formula; space group; case; theory; remark; density of states within about 0.2 eV of the Fermi level [states/eV per atom]
TiBi₂ (101) surface; I4/mcm, no. 140; 4.5 Å film; MVS; -; 0.581
YRh₂B₂C; I4/mmm, no. 139; -; HSE06 hybrid DFT; -; 0.215
CaIrIn4; Pmma; (001) surface, 14.9 Å film; DFT (PBEsol); doubtful; 0.500
CaMg₄Ag₂ (001) surface; P4₂/mnm, no. 136; 11.3 Å film; DFT-LDA; doubtful; 0.457